HSE06 on r2SCAN geometries run on amorphous In-Ga-O with In:Ga = 2:1, O atom (bonded to 4 In; to 3 In without the defect; 2.40 Å from the defect) at interstitial H (charge -1; as H on metal; nearest metals In at 1.8 Å, In at 2.0 Å, In at 2.1 Å, Ga at 3.2 Å and In at 3.5 Å) (remark: such values missed their lab check; a learned potential made the glass; usually not the lowest form at this charge) finished: ¹⁷O C_Q = 2.10 MHz
HSE06 on r2SCAN geometries run on amorphous In-Ga oxide (In:Ga = 1:2), O atom (bonded to 1 In and 2 Ga; 2.86 Å from the defect) at an O vacancy holding one H (charge +1; as H on metal; the missing O was bonded to 3 Ga; nearest metals Ga at 1.7 Å, Ga at 1.9 Å, Ga at 2.2 Å, In at 3.2 Å and Ga at 3.7 Å) (remark: such values missed their lab check; a learned potential made the glass; includes a lasting rearrangement of the glass) finished: ¹⁷O C_Q = 4.85 MHz
r²SCAN run on low-density a-InGaZnO4 model with ρ = 4.75 g·cm⁻³, O atom (bonded to 1 In, 1 Ga and 1 Zn; 3.39 Å from the defect) at an O vacancy with one H 4.1 Å away (charge +1; as H on metal; the missing O was bonded to 2 Ga and 1 Zn; the metals nearest to the vacant site are Zn at 2.0 Å, Ga at 2.5 Å, Ga at 3.3 Å, In at 3.6 Å and In at 3.7 Å) (remark: such values missed their lab check; a learned potential made the glass; includes a lasting rearrangement of the glass) finished: ¹⁷O C_Q = 5.73 MHz, asymmetry parameter η of the electric field gradient tensor = 0.42
LAK on r2SCAN geometries run on amorphous Ga-Zn oxide (Ga:Zn = 5:1), O atom (bonded to 1 Ga and 2 Zn; 3.49 Å from the defect) at an O vacancy holding one H (charge +1; as H on metal; the missing O was bonded to 3 Ga; nearest metals Ga at 1.9 Å, Ga at 2.0 Å, Ga at 2.3 Å, Ga at 3.4 Å and Ga at 3.4 Å) (remark: such values missed their lab check; a learned potential made the glass) finished: ¹⁷O C_Q = 4.78 MHz
HSE06 on r2SCAN geometries run on amorphous In-Ga-O with In:Ga = 1:5, O atom (bonded to 3 Ga; 2.15 Å from the defect) at an O vacancy (charge +2; the missing O was bonded to 1 In and 2 Ga; nearest metals Ga at 2.4 Å, Ga at 2.6 Å, In at 2.6 Å, In at 3.0 Å and Ga at 3.1 Å) (remark: such values missed their lab check; a learned potential made the glass; includes a lasting rearrangement of the glass) finished: ¹⁷O C_Q = 5.88 MHz
r²SCAN run on amorphous In-Ga-Zn-O (In:Ga:Zn = 5:1:3), O atom (bonded to 2 In and 2 Zn; 3.20 Å from the defect) at interstitial H (charge -1; as a hydroxyl; nearest metals Zn at 2.6 Å, Zn at 2.6 Å, In at 2.6 Å, In at 2.6 Å and Ga at 2.7 Å) (remark: such values missed their lab check; a learned potential made the glass; metals trap two of the electrons, and in HSE06 such forms are almost never as stable as charge +1; includes a lasting rearrangement of the glass) finished: ¹⁷O C_Q = -0.48 MHz, asymmetry parameter η of the electric field gradient tensor = 0.43
r²SCAN run on amorphous In-Zn-O with In:Zn = 5:1, O atom (neighbours In at 2.03 Å (which has 6 O), In at 2.03 Å (6 O), In at 2.10 Å (6 O); 3.63 Å from the defect) at an O vacancy holding one H (charge -1; as H on metal; the missing O was bonded to 3 In; nearest metals In at 1.8 Å, In at 2.1 Å, In at 2.4 Å, In at 3.4 Å and In at 3.6 Å) (remark: such values missed their lab check; a learned potential made the glass; it may ionize in a larger cell; metals trap two of the electrons, and in HSE06 such forms are almost never as stable as charge +1) finished: ¹⁷O C_Q = 4.08 MHz, asymmetry parameter η of the electric field gradient tensor = 0.14
LAK on r2SCAN geometries run on amorphous Ga-Zn oxide (Ga:Zn = 1:5), O atom (bonded to 1 Ga and 3 Zn; 3.11 Å from the defect) at an O vacancy (charge +2; the missing O was bonded to 1 Ga and 3 Zn; nearest metals Zn at 2.3 Å, Zn at 2.4 Å, Zn at 2.5 Å, Ga at 3.1 Å and Zn at 3.4 Å) (remark: such values missed their lab check; a learned potential made the glass; includes a lasting rearrangement of the glass) finished: ¹⁷O C_Q = 2.08 MHz
LAK on r2SCAN geometries run on amorphous In-Ga-Zn-O (In:Ga:Zn = 5:1:6), O atom (bonded to 1 In, 1 Ga and 2 Zn; 2.96 Å from the defect) at interstitial H (charge -1; as H on metal; nearest metals In at 1.8 Å, Ga at 2.2 Å, Zn at 2.6 Å, Zn at 2.7 Å and Ga at 2.9 Å) (remark: such values missed their lab check; a learned potential made the glass; usually not the lowest form at this charge) finished: ¹⁷O C_Q = 1.89 MHz
r²SCAN run on amorphous In-Ga-Zn-O (In:Ga:Zn = 3:2:1), O atom (neighbours Ga at 1.82 Å (which has 4 O), Ga at 1.89 Å (4 O), In at 2.08 Å (5 O); 3.35 Å from the defect) at an O vacancy holding one H (charge +1; as H on metal; the missing O was bonded to 1 In and 2 Ga; nearest metals Ga at 1.7 Å, Ga at 2.1 Å, In at 2.5 Å, Ga at 3.0 Å and Zn at 3.6 Å) (remark: such values missed their lab check; a learned potential made the glass) finished: ¹⁷O C_Q = 5.29 MHz, asymmetry parameter η of the electric field gradient tensor = 0.06
r2SCAN with semicore states run on amorphous In-Ga-Zn-O (In:Ga:Zn = 4:1:1), O atom (bonded to 1 In, 1 Ga and 1 Zn at 1.83 to 2.13 Å), quenched, defect-free, sample ID 6 (remark: such values missed their lab check; a learned potential made the glass) finished: ¹⁷O C_Q = -3.96 MHz
LAK on r2SCAN geometries run on amorphous Ga-Zn-O with Ga:Zn = 2:1, O atom (bonded to 2 Ga and 1 Zn; 2.60 Å from the defect) at interstitial H (charge -1; as a hydroxyl; nearest metals Ga at 2.4 Å, Ga at 2.6 Å, Ga at 2.9 Å, Zn at 3.0 Å and Ga at 3.1 Å) (remark: such values missed their lab check; a learned potential made the glass; metals trap two of the electrons) finished: ¹⁷O C_Q = 4.85 MHz
LAK on r2SCAN geometries run on amorphous In-Ga-Zn-O (In:Ga:Zn = 2:1:1), O atom (bonded to 3 In; 3.36 Å from the defect) at an O vacancy holding one H (charge +1; as H on metal; the missing O was bonded to 3 In; nearest metals In at 1.9 Å, In at 2.1 Å, In at 2.3 Å, In at 3.1 Å and Ga at 3.3 Å) (remark: such values missed their lab check; a learned potential made the glass) finished: ¹⁷O C_Q = 3.24 MHz
r²SCAN run on amorphous In-Ga-Zn oxide (In:Ga:Zn = 4:2:3), O atom (bonded to 1 In, 1 Ga and 1 Zn; 2.93 Å from the defect) at an O vacancy with one H 2.7 Å away (charge -1; as H on metal; the missing O was bonded to 1 In, 1 Ga and 1 Zn; the metals nearest to the vacant site are Zn at 1.8 Å, In at 1.8 Å, In at 2.8 Å, In at 2.9 Å and Ga at 3.1 Å) (remark: such values missed their lab check; a learned potential made the glass; metals trap two of the electrons, and in HSE06 such forms are almost never as stable as charge +1) finished: ¹⁷O C_Q = 5.94 MHz, asymmetry parameter η of the electric field gradient tensor = 0.63
HSE06 on r2SCAN geometries run on amorphous In-Ga-Zn-O (In:Ga:Zn = 1:4:1), O atom (bonded to 1 In and 2 Ga; 2.69 Å from the defect) at an O vacancy holding two H (charge +2; as one H on metal and a hydroxyl; the missing O was bonded to 1 In, 1 Ga and 1 Zn; nearest metals Ga at 2.1 Å, Zn at 2.2 Å, In at 2.7 Å, Ga at 2.8 Å and Zn at 3.1 Å) (remark: such values missed their lab check; a learned potential made the glass) finished: ¹⁷O C_Q = 6.16 MHz
HSE06 on r2SCAN geometries run on amorphous In-Ga-Zn-O (In:Ga:Zn = 1:2:1), O atom (bonded to 2 Ga and 2 Zn; 3.69 Å from the defect) at an O vacancy with one H 3.3 Å away (charge -1; as H on metal; the missing O was bonded to 2 Ga and 1 Zn; the metals nearest to the vacant site are In at 1.5 Å, Ga at 1.8 Å, Zn at 2.1 Å, In at 3.2 Å and Ga at 3.3 Å) (remark: such values missed their lab check; a learned potential made the glass; metals trap two of the electrons, and in HSE06 such forms are almost never as stable as charge +1; the sign means little, as η is near 1) finished: ¹⁷O C_Q = -2.15 MHz
LAK on r2SCAN geometries run on amorphous In-Ga-Zn-O (In:Ga:Zn = 1:1:4), O atom (bonded to 1 In and 3 Zn; 2.73 Å from the defect) at interstitial H (charge -1; as H on metal; nearest metals Zn at 1.6 Å, Zn at 1.8 Å, Zn at 2.7 Å, Zn at 3.0 Å and Ga at 3.1 Å) (remark: such values missed their lab check; a learned potential made the glass; usually not the lowest form at this charge) finished: ¹⁷O C_Q = 2.52 MHz
LAK on r2SCAN geometries run on amorphous In-Ga-Zn-O (In:Ga:Zn = 3:1:1), O atom (bonded to 2 In and 1 Ga; 2.36 Å from the defect) at interstitial H (charge +1; as a hydroxyl; nearest metals In at 2.6 Å, In at 2.6 Å, In at 2.6 Å, Ga at 2.7 Å and In at 2.8 Å) (remark: such values missed their lab check; a learned potential made the glass; includes a lasting rearrangement of the glass) finished: ¹⁷O C_Q = 3.67 MHz
LAK on r2SCAN geometries run on amorphous In-Zn-O with In:Zn = 1:3, O atom (bonded to 4 Zn at 1.88 to 1.98 Å), quenched, defect-free, sample ID 6 (remark: such values missed their lab check; a learned potential made the glass) finished: ¹⁷O C_Q = 1.00 MHz
LAK on r2SCAN geometries run on amorphous In-Zn oxide (In:Zn = 2:1), O atom (bonded to 2 In and 1 Zn at 1.93 to 2.14 Å), defect-free, quenched sample 4 (remark: such values missed their lab check; a learned potential made the glass) finished: ¹⁷O C_Q = 5.28 MHz
HSE06 on r2SCAN geometries run on amorphous In-Ga-Zn-O (In:Ga:Zn = 2:3:1), O atom (bonded to 1 In and 2 Ga; to 2 In and 1 Ga without the defect; 2.90 Å from the defect) at an O vacancy holding one H (charge -1; as H on metal; the missing O was bonded to 3 In; nearest metals In at 1.8 Å, In at 2.3 Å, In at 2.5 Å, Zn at 2.9 Å and Ga at 3.0 Å) (remark: such values missed their lab check; a learned potential made the glass; metals trap two of the electrons, and in HSE06 such forms are almost never as stable as charge +1) finished: ¹⁷O C_Q = 5.71 MHz
HSE06 on r2SCAN geometries run on amorphous In-Ga-Zn oxide (In:Ga:Zn = 1:1:2), O atom (bonded to 1 Ga and 3 Zn; 2.60 Å from the defect) at an O vacancy holding one H (charge -1; as H on metal; the missing O was bonded to 2 Ga and 1 Zn; nearest metals Ga at 1.5 Å, Ga at 1.7 Å, Zn at 2.1 Å, Zn at 3.2 Å and Zn at 3.4 Å) (remark: such values missed their lab check; a learned potential made the glass; metals trap two of the electrons, and in HSE06 such forms are almost never as stable as charge +1) finished: ¹⁷O C_Q = 3.15 MHz
HSE06 on r2SCAN geometries run on amorphous Ga-Zn oxide (Ga:Zn = 1:2), O atom (bonded to 1 Ga and 2 Zn; 2.86 Å from the defect) at interstitial H (charge -1; as H on metal; nearest metals Ga at 1.6 Å, Zn at 2.9 Å, Zn at 3.1 Å, Ga at 3.2 Å and Zn at 3.4 Å) (remark: such values missed their lab check; a learned potential made the glass; usually not the lowest form at this charge) finished: ¹⁷O C_Q = 4.53 MHz
r²SCAN run on amorphous In-Zn-O with In:Zn = 1:5, O atom (bonded to 4 Zn; 3.56 Å from the defect) at an O vacancy with one H 2.6 Å away (charge +1; as H on metal; the missing O was bonded to 1 In and 3 Zn; the metals nearest to the vacant site are Zn at 2.4 Å, Zn at 2.6 Å, Zn at 2.7 Å, In at 2.9 Å and Zn at 3.1 Å) (remark: such values missed their lab check; a learned potential made the glass; includes a lasting rearrangement of the glass) finished: ¹⁷O C_Q = 1.45 MHz, asymmetry parameter η of the electric field gradient tensor = 0.42